mBEEF run on ZnGeSe (P3m1) (remark: doubtful: it includes the strain energy of another functional's geometry) finished: formation energy from the elements = 0.06 eV per atom
MACE-MPA-0 (machine-learned potential) run on TaVN (P4/nmm) finished: formation energy from the elements = -0.92 eV per atom
LDA run on Ga₃B₃As₄Sb₂ (P3m1) (remark: doubtful: it includes the strain energy of another functional's geometry) finished: formation energy from the elements = 0.08 eV per atom
SOGGA run on RbKNaAs (P63mc) finished: formation energy from the elements = -0.29 eV per atom
WC run on Ir2Co3Ag (P3m1) (remark: doubtful: it includes the strain energy of another functional's geometry) finished: formation energy from the elements = 0.17 eV per atom
LDA run on KZnBi (P4/nmm) finished: formation energy from the elements = -0.25 eV per atom
PET-OMat-S (machine-learned potential) run on Au2Sb3 (P63/mmc) finished: formation energy from the elements = 0.00 eV per atom
r²SCAN run on Gd3YCd12 (P-6m2) finished: formation energy from the elements = -0.31 eV per atom